First-principles data

At the r²SCAN level, a neutral Mn vacancy in HMnNiO3 in Cmc21 (24-atom cell, from the pure elements) shows a formation energy of 6.22 eV.
At the PBEsol level, a neutral H vacancy in Ba2SeH2 in P-3m1 (30-atom cell, from the pure elements) shows a formation energy of 1.01 eV.
At the AM05 level, the neutral point defect V(Rh) in RhMoNbTa in F-43m, no. 216 (32-atom cell, μi = μi(pure element)) (remark: doubtful: it includes the strain energy of another functional's geometry) shows a formation energy of 3.16 eV.
According to r2SCAN+SOC, the neutral point defect Sr(i) in RhSr3N3 in P63/m, no. 176 (28-atom cell, μi = μi(pure element)) has a formation energy of 1.65 eV.
According to vdW-DF3-opt1, the neutral point defect W(Ti) in MoTiW2S8 in P3m1, no. 156 (48-atom cell, μi = μi(pure element)) (remark: doubtful: it includes the strain energy of another functional's geometry) has a formation energy of 1.53 eV.
At the PBEsol level, the neutral point defect V(Mg) in ZrMg2O4 in Fd-3m, no. 227 (28-atom cell, μi = μi(pure element)) shows a formation energy of 9.24 eV.
According to r2SCAN+D3(BJ), the neutral point defect V(Bi) in Bi2MgTe4 in R-3m, no. 166 (28-atom cell, μi = μi(pure element)) has a formation energy of 3.09 eV.
At the optB88-vdW level, the neutral point defect Y(i) in Sc2LuYO6 in R3, no. 146 (40-atom cell, μi = μi(pure element)) (remark: doubtful: it includes the strain energy of another functional's geometry) shows a formation energy of 4.75 eV.
At the r²SCAN level, a neutral Ar interstitial in Sc6BiO12 in R-3 (38-atom cell, from the pure elements) (remark: doubtful: it includes the strain energy of another functional's geometry) shows a formation energy of 3.61 eV.
At the PBEsol level, the neutral point defect Ge(Si) (site 1 of 3) in ordered Sn0.4375Ge0.375Si0.1875 in Pm, no. 6 (32-atom cell, μi = μi(pure element)) shows a formation energy of -0.11 eV.
According to HSE06+D3(BJ), the neutral point defect Se(S) (site 1 of 3) in W3TaS3Se5 in Pm, no. 6 (24-atom cell, μi = μi(pure element)) (remark: doubtful: it includes the strain energy of another functional's geometry) has a formation energy of 0.47 eV.
According to LDA, the neutral point defect V(Pb) (4-fold site) in BiPb3Pt in P42/mnm, no. 136 (40-atom cell, μi = μi(pure element)) (remark: doubtful: it includes the strain energy of another functional's geometry) has a formation energy of 1.74 eV.
At the r2SCAN+D3(BJ) level, a neutral Hf vacancy in Li2HfTeO6 in R3 (70-atom cell, from the pure elements) shows a formation energy of 18.23 eV.
At the MACE-MPA-0+D3(BJ) (machine-learned potential) level, the neutral point defect V(O) (site 2 of 3) in Lu2Ge2O7 in C2/m, no. 12 (33-atom cell, μi = μi(pure element)) shows a formation energy of 4.57 eV.
At the r²SCAN level, the neutral point defect V(In) in InAgZr2 in I4/mmm, no. 139 (32-atom cell, μi = μi(pure element)) shows a formation energy of 2.87 eV.
According to PBEsol, the neutral point defect V(Pb) (site 2 of 4) in ZnSnPb4Te6 in P1, no. 1 (36-atom cell, μi = μi(pure element)) has a formation energy of 1.54 eV.